Computed values

Li4Cd2SiGeO8 (space group C2) was studied in PBE, where its energy of mixing from Li2CdGeO4 and Li2CdSiO4 in the C2221 structure equals 1.004 meV/atom.